Calculated properties

1. intermetallic Zr3Pt4 (14-50) [R-3, no. 148], outermost layer Pt, subsurface Zr: DFT (r2SCAN) surface energy 1.59 J/m²
2. ordered Ga0.5Al0.5P [R3m, no. 160], Cr replacing Ga: r²SCAN with HSE06 band edges zero phonon line (hole capture at charge -1) 1.42 eV, relaxation energy (hole capture at charge -1) 0.16 eV, mean phonon energy (hole capture at charge -1) 36 meV, lower bound on the Huang Rhys factor (hole capture at charge -1) 4.4, classical barrier to nonradiative capture (hole capture at charge -1) 2.51 eV, emission peak if radiative (hole capture at charge -1) 1.26 eV